DFT results

Crystal & Space group & System & Theory & Calculated minimum direct energy gap [eV] \\
\hline
ordered Sn0.25Si0.75C & P-43m, No. 215 & (111) in-plane biaxial strain of +0.5% & PBE0@PBE & 3.115 \\